Computed values

r2SCAN run on Nb3V3Sb2 in R32 finished: orbital-resolved DOS at E_F for Nb 4d (eV⁻¹ per Nb atom) = 0.34, orbital-resolved DOS at E_F for V 3d (eV⁻¹ per V atom) = 0.71, orbital-resolved DOS at E_F for Sb 5s (eV⁻¹ per Sb atom) = 0.003, orbital-resolved DOS at E_F for Sb 5p (eV⁻¹ per Sb atom) = 0.021